Computed values

At the PBEsol level, a (1 1 0)-oriented surface of orthorhombic ordered Hf0.5Zr0.375Ti0.125 [Pmn21, #31] (10.6 Å film) shows a surface energy of 2.03 J/m².